Calculated properties

TiRh3 (#221) by PBEsol+DMFT → max. long-lived d moment (PM state) 0.072 Bohr magnetons, max. instantaneous d moment 1.555 Bohr magnetons, mass enhancement m*/m 1.145
HfAlSe (#129) by PBEsol → min. optical phonon freq. at Γ (imag. as negative) 82.02 cm⁻¹
KAlSi (#194) by PET-OMAD-S (machine-learned potential) → C44 15.50 GPa, ν (Hill average) 0.196, isotropic aggregate V_P 6.138 km s⁻¹, speed of sound (shear waves, polycrystal) 3.775 km s⁻¹, Debye temperature from elastic wave velocities 409.4 K
BeCdSn2Sb4 (#121) by MGGAC → electron effective mass 0.13 m_0
CaAuAg3 (I4mm) by r²SCAN+D3(BJ)-ATM → heat of formation -0.26 eV/atom
Na2SrSnTe4 (#121) by PET-MAD-S 1.6 (machine-learned potential) → C11 38.85 GPa, C12 13.53 GPa, C13 17.47 GPa, C33 47.17 GPa, C44 4.31 GPa
Zr2Ge (#129) by HSE06 → density of states within about 0.4 eV of the Fermi energy 0.574 states/eV per atom
Mg2NbRh4In (#123) by PBEsol (remark: doubtful: the average over energy may be far from the value at the Fermi level itself, and can even change the other way) → density of states within about 0.2 eV of the Fermi energy 0.258 states/eV per atom
TlCdRhCl6 (#149) by SCAN+rVV10 → heat of formation -1.11 eV/atom
caesium tellurate (#139) by PBEsol (remark: doubtful: it relaxed to a cell whose proportions differ from the given one's by over 8%) → electron effective mass 0.72 m_0
Ba4Ca3ScSb4 (#121) by r2SCAN → volume per atom 36.1 Å³/atom
ScGa2Al3 (#115) by r2SCAN → theoretical band-gap energy 0.00 eV